First-principles data

Task: estimate the r2SCAN result for Ga2HgO4 (Fd-3m).
Answer: volumetric mass density 8.17 g/cc, ΔE vs. competing phases 48 meV per atom and cohesive energy E_c 4.06 eV atom⁻¹

Q: What does r2SCAN+rVV10 give for BaRb4I6 (R-3c)?
A: The net spin moment is 0.00 Bohr magnetons per atom.

Q: What does r2SCAN give for MoGaO2 (P2/c)?
A: The net spin moment is 0.00 Bohr magnetons per atom.

Task: estimate the r2SCAN+U, without spin-orbit coupling, at 300 K result for pyrophanite (TiMnO3).
Answer: conduction-band density of states effective mass 14.47 m_e and density of states effective mass of holes m_dh 16.27 m_e

Q: What does r2SCAN give for TiMnGe2 (Pbam)?
A: The net spin moment is 0.00 Bohr magnetons per atom.

Task: estimate the r2SCAN+rVV10 result for Cd3Pd(H2PO3)8·4H2O (P1).
Answer: E_f -1.42 eV atom⁻¹

Q: What does PBEsol give for Fe as a dilute alloying solute in Ta5B6 (Cmmm)?
A: The solution energy of Fe is 0.78 eV, the dissolution energy of iron at saturation is 1.15 eV and the V(cell with one Fe solute) − V(pristine cell) is -4.4 Å3.

Task: estimate the r2SCAN result for Au3Mg5 (I4/mcm).
Answer: bulk modulus B 76 GPa